First-principles data

crystal, symmetry, system, experiment, method, remark, result
tetragonal Mg2RhSr2, P4/nmm, -, -, r²SCAN, -, bandwidth of hyperbolic dispersion 0.00 eV; chroma 10; lightness L* 83; a* -5; CIE b* 8; lowest principal plasma energy 2.59 eV
monoclinic F20K5V3, P2_1/c, -, -, HSE, -, computed electronic band gap 3.5 eV
NaBaAgZn, R3m, -, -, r²SCAN, -, ΔEf -0.1 eV/atom
YCr2Si2C, P4/mmm, -, -, r²SCAN, -, bandwidth of hyperbolic dispersion 0.00 eV; chroma 3; lightness L* 74; a* -3; CIE b* 0.00; lowest principal plasma energy 2.29 eV
T2 phase B2SiW5, -, -, -, "a learned potential, quasi-harmonic to first order, on a structure that the potential relaxed and DFT didn't", -, "average linear thermal expansion coefficient at room temperature (machine-learning potential) 6.0 10⁻⁶/K; average linear CTE (300–1000 K, MLIP) 6.6 10⁻⁶/K; Grüneisen parameter γ at room temperature (MLIP) 1.99; thermal pressure coefficient at room temperature from a machine-learning potential 5.49 MPa/K; lattice thermal expansion coefficient (1/a)(da/dT) at room temperature with an ML potential 4.9 10⁻⁶/K; αb (300 K, MLIP) 4.9 10⁻⁶/K"
tetragonal CrLiS2, I4_1/amd, -, -, r2SCAN+rVV10, -, ΔEf -1.2 eV/atom
double perovskite Ba2INaO6, -, -, -, HSE, -, computed minimum vertical gap between the valence and conduction bands 4.39 eV
hexagonal ordered Na0.25Li0.75SrAs, P6_3mc, -, -, r2SCAN+rVV10, -, computed electronic band gap 1.4 eV
Ca3Ga2As4, C2/c, -, -, r2SCAN+rVV10, -, ΔEf -1.0 eV/atom
tetragonal BiO2Sc2, I4/mmm, -, -, r2SCAN+rVV10, -, mass density 6.50 g/cm³; energy above the convex hull of competing phases 13 meV/atom; cohesive energy 6.16 eV/atom; N(EF) 0.11 per eV per atom
cubic CuZn, P2_13, "wavelength: 633, thickness: 10", -, "PBEsol, from the optical spectrum", -, Drude plasma energy ħω_p 8.10 eV
tetragonal HoSbZr, I4/mmm, -, -, r2SCAN+rVV10, -, mass density 8.44 g/cm³; energy above the convex hull of competing phases -17 meV/atom; N(EF) 0.96 per eV per atom
monoclinic CuH2Rb, C2/c, -, -, r²SCAN, -, mass density 3.60 g/cm³; energy above the convex hull of competing phases -62 meV/atom; cohesive energy 2.52 eV/atom
cubic calcium telluride, F-43m, -, -, r2SCAN+rVV10, -, net magnetic moment μ 0.0 Bohr magnetons per atom
orthorhombic indium(I) bromide, Cmcm, -, formation enthalpy -0.9084 eV/atom (298.15 K), r²SCAN, -, ΔEf -0.8 eV/atom
hexagonal GaGe2PtSr2, P-6m2, -, -, r2SCAN+rVV10, -, mass density 6.64 g/cm³; cohesive energy 4.31 eV/atom; N(EF) 0.266 per eV per atom
orthorhombic InLiZn, Pnma, -, -, "r2SCAN, for the best-conducting or the mean polarisation", -, lowest plasmon energy (best-conducting or mean polarization) 11.54 eV
hexagonal AsSr, P-6m2, "wavelength: 633, thickness: 10", -, GGA-PBEsol, "only rough, in a semimetal", "ωp,mid/ωp,max (principal values) 0.33"
trigonal GeInTe3, P-31m, -, -, HSE, -, computed minimum vertical gap between the valence and conduction bands 1.30 eV
monoclinic AsKS2, Cc, -, -, r2SCAN+rVV10, -, shear modulus μ 5.6 GPa; Young's modulus (Y) 14.4 GPa
Li4PdPt3H4, P4/mmm, -, -, vdW-DF-cx, -, volume per atom 10 A^3/atom
rhombohedral ordered CuBr0.5Cl0.5, R-3m, -, -, r²SCAN, -, ΔEf -0.3 eV/atom
rhombohedral BiHgNi3S2, R-3m, -, -, GGA-PBEsol, -, resistivity of a square wire of width 8 nm at room temperature 41.8 uOhm cm
monoclinic CdGeO5Si, P2_1, -, -, HSE, -, net magnetic moment μ 0.0 Bohr magnetons per atom
hexagonal CsF3Sc, P6_3/mmc, -, -, "r2SCAN+rVV10, for the best-conducting or the mean polarisation", -, photon energy at which the imaginary part of the interband dielectric function reaches 1 (highest-conductivity polarization or polarization average) 8.93 eV; lowest plasmon energy (best-conducting or mean polarization) 2.97 eV
monoclinic BiISr, P2_1/m, -, -, r2SCAN+rVV10, -, net magnetic moment μ 0.0 Bohr magnetons per atom
triclinic GeKS5Ta, P1, -, -, r2SCAN+rVV10, -, net magnetic moment μ 0.0 Bohr magnetons per atom
cubic perovskite barium zirconate, -, -, "density 6.26 g/cm³ (cubic, theoretical density)", r²SCAN, -, mass density 6.18 g/cm³; energy above the convex hull of competing phases -52 meV/atom; cohesive energy 6.85 eV/atom
cubic CuGaSc2, Fm-3m, -, -, r²SCAN, -, net magnetic moment μ 0.0 Bohr magnetons per atom
orthorhombic LaNaO4Si, Pnma, start: r²SCAN, -, GW (G0W0@r2SCAN), -, computed electronic band gap 7.0 eV
orthorhombic InPd2Y2, Cmmm, -, -, r²SCAN, -, mass density 7.45 g/cm³; energy above the convex hull of competing phases 26 meV/atom; cohesive energy 4.66 eV/atom; N(EF) 0.46 per eV per atom
monoclinic Li6NiSi3Zn2, Cc, -, -, "r2SCAN, for the best-conducting or the mean polarisation", -, lowest plasmon energy (best-conducting or mean polarization) 1.76 eV